DFT results

amorphous SiO2 with 4.1 OH per nm², reaction O-[C6H12BO2]* + MoO2Cl2 → O-MoOCl2(O[C6H12BO2])* at a full inhibitor layer of pinacolborane (bound by HBpin + H* → BC6H12O2* + H2; 2.8 per nm²), less one molecule per cell,, 1.45 nm² cell, gas at 10 Pa by transition-state theory on r²SCAN+rVV10 (remark: not checked against measurements; one patch of a glass that a learned potential made; the slab has a lower form; with estimated vibrations) => log10 of the prefactor of the reaction from the adsorbed state in s⁻¹ (400 °C) 11.7, log10 of the rate constant of the reaction from the adsorbed state in s⁻¹ (400 °C) 1.0
clean TiN(100), reaction SiMe(NMe2)3 → C7H20N3Si* + H* (by C-H scission, with the H going to the surface's N; SiMe(NMe2)3 = tris(dimethylamino)(methyl)silane), 10 Pa gas pressure, 1.16 nm² cell by transition-state theory on r²SCAN+rVV10 (remark: this method missed its lab check on sticking probabilities; with estimated vibrations) => log10 of the prefactor of the reaction from the adsorbed state in s⁻¹ (250 °C) 11.9, log10 of the rate constant of the reaction from the adsorbed state in s⁻¹ (250 °C) 1.9
a-Si<sub>3</sub>N<sub>4</sub> slab terminated by NH<sub>2</sub> (4.3 nm⁻²) and NH (4.3 nm⁻²), reaction N-H* + MoCp2H2 → N-MoH(C5H5)2* + H2 (MoCp2H2 = bis(cyclopentadienyl)dihydridomolybdenum) at a full inhibitor layer of acetylacetone (enol) (bound by Hacac + NH2* → C5H7O2* + NH3; 3.4 per nm²), less one molecule per cell,, 10 Pa gas pressure, 1.16 nm² cell by transition-state theory on r²SCAN+rVV10 (remark: not checked against measurements; a spectator ligand has slipped on or left its metal; an unconfirmed saddle; its edge-sharing tetrahedra may be unusually reactive; one patch of a glass that a learned potential made; the slab has a lower form; with estimated vibrations) => log10 of the prefactor of the reaction from the adsorbed state in s⁻¹ (250 °C) 11.5, log10 of the rate constant of the reaction from the adsorbed state in s⁻¹ (250 °C) -20.0
W(110) surface covered by half a monolayer of oxygen on triply coordinated sites in a (2×1) pattern, reaction aniline → NHPh* + H* (by N-H scission, with the H going to the surface's O), 10 Pa gas pressure, 1.13 nm² cell by transition-state theory on r²SCAN+rVV10 (remark: this method missed its lab check on sticking probabilities; with estimated vibrations) => log10 of the prefactor of the reaction from the adsorbed state in s⁻¹ (250 °C) 12.6, log10 of the rate constant of the reaction from the adsorbed state in s⁻¹ (250 °C) 5.2
non-crystalline HfO<sub>2</sub> with 6.7 surface OH groups per square nanometer, reaction Ti(NMe2)4 → Ti(NMe2)3* + NMe2* (Ti(NMe2)4 = tetrakis(dimethylamido)titanium), 10 Pa gas pressure, 1.19 nm² cell by transition-state theory on r²SCAN+rVV10 (remark: this method missed its lab check on sticking probabilities; a lower path may exist; includes a rearrangement of the surface; one patch of a glass that a learned potential made; with estimated vibrations) => log10 of the prefactor of the reaction from the adsorbed state in s⁻¹ (250 °C) 12.6, log10 of the rate constant of the reaction from the adsorbed state in s⁻¹ (250 °C) 2.4
amorphous Al2O3 with 7.2 OH per nm², reaction O-H* + Mo(PhEt)2 → O-Mo(PhEt)(PhEt·H)* (Mo(PhEt)2 = bis(ethylbenzene)molybdenum) at a full inhibitor layer of butylphosphonic acid (bound by BuPO3H2 + OH* → PC4H10O3* + H2O; 5.4 per nm²), 1.11 nm² cell, gas at 10 Pa by transition-state theory on r²SCAN+rVV10 (remark: not checked against measurements; a surface atom is drawn up, over an unknown barrier; crowded by its periodic images; from a constrained structure, not a true saddle; one patch of a glass that a learned potential made; the reference layer relaxed to a lower form; the slab has a lower form; with estimated vibrations) => log10 of the prefactor of the reaction from the adsorbed state in s⁻¹ (250 °C) 12.2, log10 of the rate constant of the reaction from the adsorbed state in s⁻¹ (250 °C) -142.3
clean molybdenum (110) surface, reaction GaMe3 → C3H8Ga* + H* (by C-H scission; GaMe3 = trimethylgallium) at a full inhibitor layer of (dimethylamino)trimethylsilane (bound by SiMe3(NMe2) → SiC5H14N* + ½ H2; 2.0 per nm²), 10 Pa gas pressure, 1.54 nm² cell by transition-state theory on r²SCAN+rVV10 (remark: not checked against measurements; from a constrained structure, not a true saddle; other bonds change too; the inhibitors move aside, over an unknown barrier; the top may be a constrained point on the way into the layer; with estimated vibrations) => log10 of the prefactor of the reaction from the adsorbed state in s⁻¹ (250 °C) 12.1, log10 of the rate constant of the reaction from the adsorbed state in s⁻¹ (250 °C) 5.7
bare Ru(0001), reaction Hf(OtBu)4 → Hf(OtBu)3* + OtBu* (Hf(OtBu)4 = tetrakis(tert-butoxo)hafnium) at a full inhibitor layer of 3-hexyne (bound by hexyne → C6H9* + ½ H2; 3.2 per nm²), 1.57 nm² cell, gas at 10 Pa by transition-state theory on r²SCAN+rVV10 (remark: not checked against measurements; from a constrained structure, not a true saddle; the inhibitors move aside, over an unknown barrier; with estimated vibrations) => log10 of the prefactor of the reaction from the adsorbed state in s⁻¹ (250 °C) 11.8, log10 of the rate constant of the reaction from the adsorbed state in s⁻¹ (250 °C) -37.9
amorphous TiO2 with 4.1 OH per nm², reaction [C2H3O2]* + TiCl4 → Cl* + [C2H3O2]TiCl3* at a full inhibitor layer of acetic acid (bound by AcOH + OH* → C2H3O2* + H2O; 4.1 per nm²), 1.46 nm² cell, gas at 10 Pa by transition-state theory on r²SCAN+rVV10 (remark: not checked against measurements; from a constrained structure, not a true saddle; one patch of a glass that a learned potential made; the top lies beyond the product, and no barrier on the way was located; with estimated vibrations) => log10 of the prefactor of the reaction from the adsorbed state in s⁻¹ (250 °C) 13.1